Computed values

orthorhombic Ge1 Se1 Te1 [I2_12_12_1, orthorhombic]; r2SCAN+rVV10; formation energy per atom -0.15 eV atom⁻¹